Computed values

Compound	Space group	Method	Result
U2(C2O4)F6·2H2O	C2/c	r2SCAN+U	formation energy -2.44 eV/atom
MnPb2LiO6	#146	DFT (r2SCAN)	states at the Fermi level 0.10 per eV per atom